L12 TaCo3, lithium replacing cobalt, 1 of 24 replaced / PET-OMat-S (machine-learned potential) / substitution energy E_sub 1.05 eV
NbMoSe2Te2 (P-6m2), neutral vacant niobium site, periodic cell with 24 atoms / rev-vdW-DF2 / near-Fermi-level density of states (DOS, window half-width ≈ 0.4 eV) 0.526 states/eV per atom